r2SCAN meta-GGA gives NbAl [P4/mmm] an average volume of niobium atoms by Bader partitioning of 18.2 Å³ and an average volume of aluminum atoms by Bader partitioning of 15.2 Å³.